DFT results

Q: What does r2SCAN give for monoclinic SnPd5 (C2/m, monoclinic) (+3% biaxial strain in the (010) plane)?
A: The longest Pd bond length in the first coordination shell is 2.897 Å and the strain component in the direction normal to (010) is -4.382 %.

Q: What does rVV10 give for monoclinic PdSe2 (P2_1/c, monoclinic) (+1% biaxial strain in the (001) plane)?
A: The longest Pd bond length in the first coordination shell is 2.533 Å and the strain component in the direction normal to (001) is -0.992 %.